Computed values

Crystal  Case  Functional  Remark  Sliding barrier ΔE [meV per unit cell]  Area-normalised energy barrier to interlayer sliding [meV/Å²]
bilayer α-In₂Se₃ (tetrahedral sides facing away from each other) sliding from AbBcA BaCcB to AbBcA CbAaC stacking  ε_biaxial = +2%, registry given bottom first, anions in caps  rev-vdW-DF2  not checked against measurements; sensitive to the choice of valence shells; a change to the β form may be easier than sliding  27.39  1.847